Compound  Symmetry  Case  Method  Remark  Result
ordered Hg0.6Zn0.4Se  Imm2  -  r2SCAN+D4  doubtful: the gap is so narrow that the bands may be crossed or inverted  calculated direct band gap 0.134 eV
ordered AlAs0.5Sb0.5  P3m1  -  GGA-PBEsol  -  calculated direct band gap 0.276 eV
Ga3Al2As3P2  Cm  +1.5% shear strain between [001] and [010]  AM05  -  calculated direct band gap 1.298 eV
CdI2-type hafnium disulfide  -  +1.5% (0001) biaxial strain, out-of-plane dimension fixed  rev-vdW-DF2  -  calculated direct band gap 1.858 eV
Rb4HCl2Br  P2/m  ε_[100] = +1%, uniaxial  GW (G0W0 from HSE06)  -  calculated direct band gap 6.521 eV
ordered In0.5Al0.5Se  Cc  -  HSE  -  calculated direct band gap 1.276 eV
Sr2LaTaO6  R-3  on the lattice of Ca2LaTaO6  LDA  -  calculated direct band gap 4.043 eV
Cd4Hg2Se2TeS3  C2  external pressure of 6 GPa  HSE  -  calculated direct band gap 1.277 eV
LaHSe2  P21/m  on the lattice of LaHS2  HSE12s  -  calculated direct band gap 2.328 eV
BiAg2GaS4  I-4  -  HSE12s  -  calculated direct band gap 2.440 eV; orientationally averaged effective hole mass (harmonic average) 0.776 m_e
RbTlSb2S4  C2  -  r2SCANh+SOC  -  calculated direct band gap 1.990 eV
Cd2OSe  Fdd2  -  r²SCAN  -  calculated direct band gap 0.292 eV